DFT results

| formula | space group | case | method | remark | electron effective mass m* [m_e] | experiment |
|---|---|---|---|---|---|---|
| monoclinic barium diselenide (BaSe$_{2}$) | C2/c, No. 15 | - | WC | - | 0.15 | - |
| monoclinic SnSSe | Pm, No. 6 | freestanding sheet, 2 layers | PBE+D3(BJ) | doubtful | 0.34 | - |
| alpha-hafnium nitride chloride | - | freestanding sheet, 2 layers | GLLB-SC | - | 0.47 | - |
| tetragonal Pb$_{2}$MoWO$_{8}$ | I$\bar{4}$, No. 82 | - | DFT (PBE) | - | 1.10 | - |
| monoclinic WMoS$_{2}$Se$_{2}$ | Pm, No. 6 | freestanding sheet, 2 layers | r²SCAN+D3(BJ) | doubtful | 0.48 | - |
| Y3TlZnAs2P2 | Cmm2 | - | DFT (PBEsol) | - | 0.69 | - |
| orthorhombic magnesium chloride (MgCl$_{2}$) | Pmma, No. 51 | freestanding sheet, 2 layers | TPSS | - | 0.38 | - |
| triclinic Al$_{10}$Sb$_{5}$PAs$_{4}$ | P1, No. 1 | - | DFT (PBEsol) | - | 0.34 | - |
| monoclinic Sc$_{2}$TaNbO$_{8}$ | Cm, No. 8 | - | DFT (PBE) | doubtful | 2.01 | - |
| Al2 Ga1 In1 O6 | Cm | - | DFT (PBEsol) | - | 0.29 | - |
| monoclinic ordered Cd$_{0.75}$Hg$_{0.25}$S | Cm, No. 8 | - | DFT (PBEsol) | - | 0.08 | - |
| trigonal MoW$_{2}$O$_{9}$ | P$\bar{3}$m1, No. 164 | - | r2SCAN meta-GGA | doubtful | 0.25 | - |
| monoclinic Lu$_{6}$TaNbO$_{14}$ | C2/m, No. 12 | - | DFT (PBE) | doubtful | 2.15 | - |
| TaVNb2O10 | Pm | - | DFT (PBE) | - | 1.69 | - |
| orthorhombic Y$_{3}$AlO$_{6}$ | Cmc2$_{1}$, No. 36 | - | mBJ | doubtful | 2.32 | - |
| orthorhombic Tl$_{2}$Ga$_{2}$SeS$_{3}$ | Pma2, No. 28 | - | DFT (PBE) | - | 0.33 | - |
| monoclinic Ga$_{3}$Al$_{5}$Sb$_{3}$As$_{5}$ | Cm, No. 8 | - | PBE+D3 | - | 0.05 | - |
| monoclinic Ga$_{2}$Al$_{2}$GeO$_{8}$ | C2/m, No. 12 | - | DFT (PBEsol) | - | 0.34 | - |
| monoclinic Sb$_{2}$AsPO$_{8}$ | Pm, No. 6 | - | PBE+D3(BJ) | - | 0.78 | - |
| tetragonal Zn$_{2}$SiGeP$_{4}$ | I$\bar{4}$, No. 82 | - | DFT-LDA | - | 0.56 | - |
| 2H-MoTe2 | P63/mmc | sheet, 1 layer | DFT-LDA | - | 0.58 | - |
| cubic ordered AlSb$_{0.75}$As$_{0.25}$ | P$\bar{4}$3m, No. 215 | - | rSCAN | - | 0.18 | - |
| orthorhombic K$_{2}$AgBi | Cmcm, No. 63 | - | revTPSS | - | 0.17 | - |
| tetragonal HfGeSi$_{4}$N$_{8}$ | I$\bar{4}$, No. 82 | - | mBJ | - | 0.49 | - |
| SiGe3N4O2 | P1 | - | DFT (PBEsol) | - | 0.38 | - |
| monoclinic ordered InSe$_{0.625}$S$_{0.375}$ | Cm, No. 8 | freestanding sheet, 1 layer | PBE+D3(BJ) | - | 0.21 | - |
| triclinic SiGeC$_{2}$O$_{8}$ | P1, No. 1 | - | DFT (PBE) | - | 1.58 | - |
| 1T-hafnium diselenide | P$\bar{3}$m1, No. 164 | - | DFT (PBEsol) | doubtful: the gap is so narrow that the bands may be inverted | 0.38 | - |
| cubic SrMgAlTaO$_{6}$ | F$\bar{4}$3m, No. 216 | - | DFT (PBE) | - | 0.37 | - |
| triclinic SnSi$_{3}$SSe$_{7}$ | P1, No. 1 | - | r2SCAN meta-GGA | - | 1.27 | - |
| 1T-tin diselenide | P$\bar{3}$m1, No. 164 | - | PBE+D3(BJ) | - | 0.26 | electron mass = 2.9 m_e (trigonal, density-of-states) |
| Ga2TeSe | P3m1 | sheet, 3 layers | revPBE+D3(BJ) | - | 0.14 | - |